First-principles data

formula, space group, functional, remark, net magnetic moment μ [Bohr magnetons per atom]
Tm₅Rh₄Si₁₀, P4/mbm, r2SCAN meta-GGA, 4f moments left out, 0.00
triclinic potassium gadolinium molybdate, -, r2SCAN meta-GGA, the magnetic order is undecided, 0.00
HoMgNi, Cmcm, r2SCAN meta-GGA, 4f moments left out, 0.00
Mn₁₂Ge₅, R32, r2SCAN meta-GGA, the magnetic order is undecided, 0.44
Zr₂Ni₂GaSb, I4̄2d, r2SCAN meta-GGA, -, 0.00
ordered Tl₃Te₁.₅S₀.₅, C2/m, r2SCAN meta-GGA, -, 0.00
HgCd₄Ga₂Se₈, I4̄m2, r2SCAN+rVV10, -, 0.00
LaNi2As2, I4/mmm, r2SCAN meta-GGA, -, 0.00
ZrSiSb, P4/nmm, r2SCAN meta-GGA, -, 0.00
LiCu₂PSe₄, I4̄2m, r2SCAN+rVV10, -, 0.00
PbGe(BO₃)₂, R3̄, r2SCAN meta-GGA, -, 0.00
CuHg₂AlTe₄, I4̄, r2SCAN+rVV10, -, 0.00